Calculated properties

In experiments on Pd (Fm-3m), a = 3.89 Å (fcc) and the density is 12.02 g/cm³ (wrought metal). When face-centered cubic Pd is calculated with r²SCAN, the a-axis lattice constant is 3.909 Å, the density is 11.84 g/cm³, the mean nearest-neighbour (NN) spacing is 2.764 Å, the shortest Pd nearest-neighbour distance is 2.764 Å and the d_max from Pd to its first coordination shell is 2.764 Å.

We ran rVV10 on SrCaBi4O8 (space group Cm) (biaxial ε∥ = +2.4%, (100) plane) and found that its volume is 18.6 Å^3/atom.

When HfFeIrIn (space group F-43m) is calculated with r²SCAN, the volume is 15.9 Å^3/atom.

When BaAlGaTe4 (space group P-42m) is calculated with PET-OMAD-S (machine-learned potential), the transverse acoustic velocity vT in polycrystalline form is 1.629 km s⁻¹ and the elastic Debye temperature θD is 166.7 K.